Simulation summary

film of CsAu (110) (Pm3̄m) on Ge (100) (Fd3̄m), fit 2 by r²SCAN+rVV10 with HSE06 band edges -> VBO (CsAu relative to Ge) -1.12 eV, CBO (CsAu relative to Ge) -0.716 eV